First-principles data

* K3NaCaCl6 (space group R-3c): r2SCAN meta-GGA crystallographic density D_x 2.11 g/cm3, signed distance to the hull of all other phases (positive above) 14 meV per atom, crystal binding energy relative to isolated atoms 3.58 eV/atom
* Pd2Cu10AgAu11 (space group P4/mmm): r2SCAN meta-GGA magnetic moment per atom 0.0 μB per atom
* Nb5Cr7O24 (space group Cmm2), (0 1 0) slab: r2SCAN meta-GGA (remark: on the second side of (010), O next to Cr, H to O) r2SCAN energy of H2O fragments coadsorbed on neighboring sites -1.10 eV
* MoTaO4 (space group P-42_1m): HSE06 hybrid DFT largest atomic magnetic moment 1.56 μB, J_s 0.00 T